Simulation summary

r²SCAN predicts that monoclinic ordered Hf0.5Ti0.5N (space group C2, no. 5) (+1.2% (001) biaxial strain) has a density of electronic states g(E) within roughly 0.4 eV on either side of the Fermi level of 0.385 states/eV per atom. PBE predicts that tetragonal W3ZrGeSi7 (space group I4mm, no. 107) has a density of electronic states g(E) within roughly 0.4 eV on either side of the Fermi level of 0.279 states/eV per atom. LDA predicts that WMo2VS8 (space group Imm2) (-1.2% biaxial strain in the (010) plane) has a density of electronic states g(E) within roughly 0.4 eV on either side of the Fermi level of 0.275 states/eV per atom, a ΔE vs. the undeformed cell of 4.485 meV atom⁻¹ and a half-trace of the in-plane stress tensor (compression negative) of -3.670 GPa. PBEsol gives rhombohedral ordered Mg0.5Hg0.5Te (space group R-3m, no. 166) a density of electronic states g(E) within roughly 0.4 eV on either side of the Fermi level of 0.449 states/eV per atom and a relative energy E_rel (reference: P4/mmm ordering) of 57.94 meV atom⁻¹. PBEsol predicts that rhombohedral Ta5V2C6Si (space group R3m, no. 160) (biaxially strained by +3% in the (0001) plane, cell otherwise fixed) has a density of electronic states g(E) within roughly 0.4 eV on either side of the Fermi level of 0.476 states/eV per atom, a ΔE vs. the undeformed cell of 38.99 meV atom⁻¹ and a half-trace of the in-plane stress tensor (compression negative) of 17.53 GPa. PBEsol gives tetragonal ordered Hf0.5Zr0.5N (space group P4/nmm, no. 129) (-2.4% (110) biaxial strain) a density of electronic states g(E) within roughly 0.4 eV on either side of the Fermi level of 0.291 states/eV per atom, a ΔE vs. the undeformed cell of 30.18 meV atom⁻¹ and a half-trace of the in-plane stress tensor (compression negative) of -18.54 GPa. PBE gives tetragonal WFeCu2Sb2 (space group P4mm, no. 99) (uniaxially strained by +3% along [110]) (remark: doubtful: the average over energy may be far from the value at the Fermi level itself, and can even change the other way) a density of electronic states g(E) within roughly 0.4 eV on either side of the Fermi level of 0.702 states/eV per atom. PBE+D3(BJ) predicts that monoclinic In2GaTe2S2 (space group Pm, no. 6) (uniaxially strained by +2% along [100]) has a density of electronic states g(E) within roughly 0.4 eV on either side of the Fermi level of 0.268 states/eV per atom, a ΔE vs. the undeformed cell of 1.136 meV atom⁻¹ and a uniaxial stress (tension positive) of 0.683 GPa. PBEsol predicts that Nb2C (space group Pnma) (+2.25% biaxial strain in the (001) plane) has a density of electronic states g(E) within roughly 0.4 eV on either side of the Fermi level of 0.492 states/eV per atom, a ΔE vs. the undeformed cell of 19.36 meV atom⁻¹ and a half-trace of the in-plane stress tensor (compression negative) of 10.07 GPa. PBE gives monoclinic Zr3Nb2O10 (space group C2/m, no. 12) (remark: doubtful: the average over energy may be far from the value at the Fermi level itself, and can even change the other way) a density of electronic states g(E) within roughly 0.4 eV on either side of the Fermi level of 0.478 states/eV per atom. PBEsol predicts that TiWN2 (space group P-6m2) has a density of electronic states g(E) within roughly 0.4 eV on either side of the Fermi level of 0.541 states/eV per atom. PBEsol gives cubic CuNi4GaSe8 (space group F-43m, no. 216) (-1.5% (110) biaxial strain) a density of electronic states g(E) within roughly 0.4 eV on either side of the Fermi level of 0.580 states/eV per atom and a ΔE vs. the undeformed cell of 3.810 meV atom⁻¹. PBEsol gives orthorhombic VSn2 (space group Fddd, no. 70) (+1.6% [010] uniaxial strain, lateral dimensions fixed) a density of electronic states g(E) within roughly 0.4 eV on either side of the Fermi level of 0.706 states/eV per atom, a ΔE vs. the undeformed cell of 2.751 meV atom⁻¹ and a uniaxial stress (tension positive) of 2.822 GPa. PBE predicts that orthorhombic Pt5Al3 (space group Pbam, no. 55) (-2.4% (001) biaxial strain) has a density of electronic states g(E) within roughly 0.4 eV on either side of the Fermi level of 0.287 states/eV per atom. PBEsol predicts that orthorhombic HfTa3O8 (space group Pmmm, no. 47) (uniaxially strained by -4.5% along [010]) has a density of electronic states g(E) within roughly 0.4 eV on either side of the Fermi level of 0.444 states/eV per atom, a ΔE vs. the undeformed cell of 30.04 meV atom⁻¹ and a uniaxial stress (tension positive) of -17.73 GPa. r²SCAN predicts that cubic Mn4Ni3Pd (space group Im-3m, no. 229) (12 GPa) has a density of electronic states g(E) within roughly 0.4 eV on either side of the Fermi level of 0.542 states/eV per atom, a spin polarization around the Fermi energy of 1.45 % and a max. atomic spin moment ms of 3.653 μB.